| Compound | Symmetry | Case | Method | Result | expt. |
|---|---|---|---|---|---|
| CuZrTe2 (copper zirconium telluride) | Pm, #6 | - | r2SCAN | maximum local magnetic moment 0.56 μB; abs(P(EF)) 40 % | - |
| Mg2Hg2In intermetallic | I4mm, #107 | spin-paired calculation | r2SCAN | mean atomic volume 22 Å^3/atom | - |
| orthorhombic TiNiSi | Pnma | - | r²SCAN+rVV10 | volumetric mass density 5.79 g cm⁻³; E_hull (compound itself excluded from the hull) -81 meV/atom; E_coh 5.76 eV per atom; DOS at the Fermi level 0.12 per eV per atom | - |
| MgRh4Al3 intermetallic | Im-3m, #229 | - | r2SCAN | volumetric mass density 7.95 g cm⁻³; E_hull (compound itself excluded from the hull) -7 meV/atom; DOS at the Fermi level 0.18 per eV per atom | - |
| C4 Cu1 N3 | Fdd2, #43 | - | DD-r²SCANH with spin-orbit coupling | calculated band gap Eg 5.5 eV | - |
| RbInBr2 | Amm2 | - | HSE06 | calculated band gap Eg 2.1 eV | - |
| Ba2TiSnO6 (barium titanium tin oxide) | Fm-3m, #225 | temperature: 300 | r2SCAN | τ_4ph⁻¹/τ_tot⁻¹ for heat-carrying modes (r2SCAN-BTE, T = 300 K) 5 %; κ-weighted median phonon MFP (r2SCAN, BTE, 300 K) 42.1 nm | - |
| CaNi2Al2 intermetallic | I4/mmm, #139 | - | PBEsol | formation energy per atom -0.4 eV per atom | - |
| YAg2Hg intermetallic | Pmmn, #59 | - | r²SCAN+rVV10 | volumetric mass density 10.25 g cm⁻³; E_hull (compound itself excluded from the hull) 6 meV/atom; E_coh 3.19 eV per atom; DOS at the Fermi level 0.51 per eV per atom | - |
| CoSn2 intermetallic | Fm-3m, #225 | - | r2SCAN | width of the hyperbolic energy window 0.00 eV; chroma C* 16; color coordinate L* 80; a* value -5; CIE 1976 colour parameter b* 15; plasma energy (minimum over polarisation directions) 5.32 eV | - |
| O11 P2 Si1 Sn2 Tl4 | P21, #4 | - | DD-r²SCANH with spin-orbit coupling | energy by which the lowest direct gap exceeds the band gap with the DD-r2SCANH functional 0.02 eV | - |
| I3 P1 | R-3, #148 | - | r²SCAN+rVV10 | εs 7 | I3 P1 (P63): static permittivity = 3.66 (293 K) |
| Ag1 Al1 Si1 Te4 | I-4, #82 | - | HSE06, on the structure from r²SCAN+rVV10 | electronic contribution to the relative permittivity at the HSE06 level 8.15 | - |
| I1 P1 Pt1 | F-43m, #216 | - | r²SCAN+rVV10 | calculated band gap Eg 0.9 eV | - |
| LiCdGa intermetallic | P63/mmc, #194 | - | r2SCAN | formation energy per atom -0.2 eV per atom | - |
| BaIn4P4 (barium indium phosphide) | P-3m1, #164 | - | r2SCAN | mean atomic volume 27 Å^3/atom | - |